First-principles data

RbPt3Hg5 (space group P6/mmm); r²SCAN; average volume per atom: 23 Å3/atom
FeLa2Si2Tc (space group #115); r²SCAN+rVV10 (remark: the magnetic order is undecided); net spin moment: 0.3 μB/atom
F2Hg2O2Se (space group #13); r²SCAN+rVV10; average volume per atom: 17 Å3/atom
Mg5Mn2Sn2Te3 (space group I4/mmm); r²SCAN; volumetric mass density: 4.97 g/cc; energy above the lowest-energy combination of other phases: 55 meV/atom; atomization energy per atom: 2.92 eV per atom; density of states at the Fermi level: 0.29 per eV per atom